Calculated properties

Task: estimate the r2SCAN0 result for B2AsP in No. 115 (remark: doubtful: it includes the strain energy of another functional's geometry).
Answer: E_mix (ref. BP and BAs, both F-43m) 15.32 meV/atom